DFT results

Task: estimate the DFT (r2SCAN) result for a neutral V_In center (next to 1 N) in orthorhombic In6 N1 P1 Sb4 (Pmm2) (24 atoms per supercell).
Answer: largest atomic shift in the host crystal 0.466 Å

Q: What does DFT (r2SCAN) give for a neutral La_i center in monoclinic Bi2 Ge1 La6 Te3 (C2/m) (36 atoms per supercell)?
A: The largest atomic shift in the host crystal is 0.432 Å.

Task: estimate the DFT (PBEsol) result for a neutral V_F center (site 2 of 3) in orthorhombic Ag2 F7 K3 (Ccce) (24 atoms per supercell).
Answer: largest atomic shift in the host crystal 0.307 Å

Task: estimate the DFT (r2SCAN) result for a neutral Hf_i center in hexagonal As2 Ba1 Hf1 (P63/mmc) (32 atoms per supercell).
Answer: largest atomic shift in the host crystal 0.482 Å

Q: What does DFT (r2SCAN) give for a neutral Sr-on-In antisite (site 1 of 5) in SrIrIn6 (Pmma) (32-atom cell)?
A: The largest atomic shift in the host crystal is 0.250 Å.

Q: What does DFT (r2SCAN) give for a neutral F_i center in trigonal ordered Mg0.375Zn0.625S0.625Se0.375 (P3m1) (48 atoms per supercell)?
A: The largest atomic shift in the host crystal is 0.346 Å.

Q: What does DFT (r2SCAN) give for a neutral O interstitial in TaNi6Ga (P-6m2) (24-atom cell)?
A: The largest atomic shift in the host crystal is 0.319 Å.

Task: estimate the DFT (r2SCAN) result for a neutral Ag_i center in tetragonal Ag1 Bi4 Pd3 Sr2 (P-4m2) (30 atoms per supercell).
Answer: largest atomic shift in the host crystal 0.545 Å

Task: estimate the DFT (r2SCAN) result for a neutral Al interstitial in Ga6AlPAs6 (R3m) (42-atom cell).
Answer: largest atomic shift in the host crystal 0.351 Å

Task: estimate the DFT (PBEsol) result for a neutral In_i center in monoclinic Ba3 Ge2 In4 (C2/m) (27 atoms per supercell).
Answer: largest atomic shift in the host crystal 0.642 Å

Task: estimate the DFT (r2SCAN) result for a neutral H interstitial in CaNi5 (P6/mmm) (36-atom cell).
Answer: largest atomic shift in the host crystal 0.157 Å

Task: estimate the DFT (r2SCAN) result for a neutral La_i center in trigonal Br6 La1 Na1 Sr1 (P3) (27 atoms per supercell).
Answer: largest atomic shift in the host crystal 1.603 Å

Task: estimate the r2SCAN+D3(BJ) result for a neutral H_i center in trigonal ordered In0.125Ga0.875Te0.25Se0.75 (P3m1) (48 atoms per supercell).
Answer: largest atomic shift in the host crystal 0.398 Å

Q: What does DFT (r2SCAN) give for a neutral H_i center in cubic Ba2 In1 O6 W1 (Fm-3m) (30 atoms per supercell)?
A: The largest atomic shift in the host crystal is 0.257 Å.

Task: estimate the DFT (r2SCAN) result for a neutral Cu_i center in orthorhombic Cs2 Si1 Zn1 (Cmcm) (32 atoms per supercell).
Answer: largest atomic shift in the host crystal 1.247 Å

Q: What does DFT (r2SCAN) give for a neutral In_i center in cubic In2 Ir1 (Fm-3m) (24 atoms per supercell)?
A: The largest atomic shift in the host crystal is 2.814 Å.

Q: What does DFT (r2SCAN) give for a neutral Pd_Hf center (14-fold site) in cubic Hf2 Pd1 (Fd-3m) (24 atoms per supercell)?
A: The largest atomic shift in the host crystal is 0.078 Å.

Q: What does DFT (r2SCAN) give for a neutral O_i center in monoclinic Ge1 Na2 O3 (Cm) (36 atoms per supercell)?
A: The largest atomic shift in the host crystal is 0.604 Å.

Q: What does DFT (r2SCAN) give for a neutral Li_i center in monoclinic Al5 As1 Ga1 P5 (Pm) (24 atoms per supercell)?
A: The largest atomic shift in the host crystal is 0.068 Å.

Task: estimate the hybrid DFT (HSE06) result for a neutral V_O center (site 1 of 6) in orthorhombic ordered Hf0.75Zr0.25O2 (Amm2) (24 atoms per supercell).
Answer: largest atomic shift in the host crystal 0.073 Å

Task: estimate the DFT (r2SCAN) result for a neutral V_F center (site 3 of 3) in triclinic F6 Ga1 Pd1 (P-1) (32 atoms per supercell).
Answer: largest atomic shift in the host crystal 0.734 Å

Task: estimate the DFT (r2SCAN) result for a neutral O_i center in orthorhombic Pd1 Sr3 (Cmcm) (24 atoms per supercell).
Answer: largest atomic shift in the host crystal 0.499 Å

Task: estimate the DFT (r2SCAN) result for a neutral Cu interstitial in La2PoH4 (R-3m) (49-atom cell).
Answer: largest atomic shift in the host crystal 0.204 Å

Q: What does DFT (PBEsol) give for a neutral P_i center in hexagonal Mo1 P1 (P63/mmc) (biaxial ε_∥ = +1% on (0001), 36 atoms/cell)?
A: The largest atomic shift in the host crystal is 0.925 Å.